Computed values

Task: estimate the PBEsol+D3(BJ) result for In2Ga2TeSeS2 (#8).
Answer: hole mass (harmonic mean over directions) 0.190 m_e and energy of mixing from Ga4TeSeS2 and In4TeSeS2 in the Cm structure 7.181 meV/atom

Task: estimate the DFT (r2SCAN) result for Cd6Se3STe2 (#5).
Answer: hole mass (harmonic mean over directions) 0.237 m_e, highest zone-centre vibration of the computed cell 250.5 cm⁻¹ and energy of mixing from Cd3Se2Te and Cd3S2Te in the I-4m2 structure 1.055 meV/atom